{"compound": "V2NbMo2C5", "space_group": "I4/mmm", "method": "PBE", "V/N [Å³/atom]": 10.1}
{"compound": "scandium indium aluminum nitride Sc2In2Al3N7", "space_group": "R3m", "system": "+1.5% equibiaxial strain in (0001)", "method": "PBEsol", "calculated bandgap [eV]": 0.94}